Calculated properties

With PBE, we obtain for hexagonal ScRe2 [P6_3/mmc] a formation energy per atom of -0.34 eV per atom. Calculations on SiO2: α-quartz with 3 Ge and 1 O added, and 3 Si removed, in charge state −2, structure 8a6755 with r2SCAN yield an E − E_start of -1.17 eV. Calculations on tetragonal LaPt3P [P4/nmm] with r2SCAN yield a total magnetic moment per atom of 0.00 μB per atom. Calculations on tetragonal LaPdGe [I4_1md] with r2SCAN yield a total magnetic moment per atom of 0.00 μB per atom. With an optimally tuned hybrid (PBE-based, with a spin-orbit correction), we obtain for rhombohedral LiBiMgCl6 [R3] a calculated Eg^dir − Eg (optimally tuned hybrid) of 0.06 eV. Calculations on orthorhombic LiRhBi [Pnma] with r2SCAN+rVV10 yield a total magnetic moment per atom of 0.00 μB per atom. With r2SCAN, we obtain for Ti2Fe3OsSi2 [R3m] a D_calc of 8.88 g/cc, a decomposition energy (negative if stable) of 34 meV/atom and a cohesive energy per atom of 5.65 eV per atom. Calculations on ruthenarsenite (ruthenium arsenide) with r2SCAN yield a D_calc of 9.60 g/cc, a decomposition energy (negative if stable) of 32 meV/atom, a cohesive energy per atom of 4.89 eV per atom and a density of states at the Fermi level of 0.18 per eV per atom. Calculations on orthorhombic Pd2Tl [Pnma] with r2SCAN yield a total magnetic moment per atom of 0.00 μB per atom. Calculations on monoclinic PbZrSi2O8 [C2/m] with r2SCAN+rVV10 yield a formation energy per atom of -2.71 eV per atom. Calculations on hexagonal BaZrGe3O9 [P-6c2] with r2SCAN yield a formation energy per atom of -2.48 eV per atom. With r2SCAN, we obtain for trigonal Na3Ce2Th [P-3m1] (remark: the magnetic order is undecided) a highest magnetic moment on any atom of 1.16 Bohr magnetons, a saturation magnetisation μ_0M_s of 0.16 T, an abs(P(EF)) of 24 % and an energy of the lowest non-ferromagnetic order relative to the ferromagnetic state of 0.0 meV per magnetic atom. With r2SCAN, we obtain for tetragonal WBe12 [I4/mmm] a volume per atom of 8.3 A^3/atom. Calculations on rhombohedral La6Y3Ni6H [R-3] (non-spin-polarized) with r2SCAN yield a D_calc of 6.51 g/cc, a cohesive energy per atom of 4.42 eV per atom and a density of states at the Fermi level of 0.79 per eV per atom. With r2SCAN, we obtain for orthorhombic TlCaCl3 (thallium calcium chloride) [Pnma] an ion-clamped dielectric constant (r²SCAN) of 3.27. With r2SCAN, we obtain for Mg2Cu2GaAl [Cmcm] a volume per atom of 15.3 A^3/atom. With golden rule on k·p from HSE with spin-orbit coupling, exact exchange interpolated by composition, we obtain for Ga3InAs4 (ε = +1.8%) a radiative recombination coefficient B of 1.29 10⁻¹⁰ cm³/s. With r2SCAN+rVV10, we obtain for a (100)-oriented surface of monoclinic BiSCl (bismuth sulfochloride) [P2_1/m] an ionization energy of 6.47 eV. Calculations on YNpO4 [R-3m] with r2SCAN yield a calculated direct band gap of 0.85 eV. With r2SCAN, we obtain for CdCl2-type cadmium bromide [R-3m] an ion-clamped dielectric constant (r²SCAN) of 3.83. With r2SCAN+rVV10, we obtain for CsGaS2-mC16 [C2/c] a formation energy per atom of -1.26 eV per atom. With r2SCAN, we obtain for NaLuO2 [Fd-3m] a D_calc of 7.36 g/cc, a decomposition energy (negative if stable) of 5 meV/atom and a cohesive energy per atom of 5.83 eV per atom. With r2SCAN, we obtain for the (100) surface of AcRhAlSi2 [I4mm] a work function φ of 3.70 eV. With RPBE, we obtain for the (110) cubic Mn4Ni5Sb4 surface [P-43m] an adsorption energy of intact CO (RPBE) of -1.39 eV.